crystal; symmetry; case; theory; remark; result
Ti₃MoRh₂; P4/mmm, No. 123; -; DFT-PBEsol; -; incompressibility 201 GPa
yttrium pentaphosphide; P2₁/m, No. 11; uniaxially strained by +1.6% along [010]; MACE-MPA-0 (machine-learned potential); -; volume 20.9 A^3/atom
Sc2GaAl2N5; R3m; -; DFT-PBEsol; -; "elastic stiffness c33 519.7 GPa; elastic stiffness c44 134.7 GPa; Poisson's ratio (Hill) 0.229; longitudinal sound speed in the polycrystalline material 9.458 km/s; transverse wave speed c_T in a polycrystalline solid 5.610 km/s; θ_D from the mean sound velocity 868.2 K"
CsInCl2; R-3m; on the lattice of CsInBr2; M06-SX; -; calculated band gap E_g 3.89 eV
Ru₃Cu; Pmmm, No. 47; -; DFT (LDA); -; "DOS near E_F (about ±0.2 eV) 1.093 states/eV per atom; average band velocity magnitude at E_F 3.602 10⁵ m/s"
Nb₄Rh₄Sn₃Sb; P4̄3m, No. 215; -1% biaxial strain parallel to (111); optB88-vdW; -; DOS near E_F (about ±0.4 eV) 0.888 states/eV per atom
Ta2AsPO10; P-4m2; -; SevenNet-0 (machine-learned potential); doubtful: the cell and its end members may not have kept one structure; alloy formation enthalpy from the P4/nmm parent compounds TaPO₅ and TaAsO₅ 14.51 meV/atom
Ca₅MgS₆; C2/m, No. 12; -; WC; doubtful: it includes the strain energy of another functional's geometry; formation enthalpy -2.09 eV atom⁻¹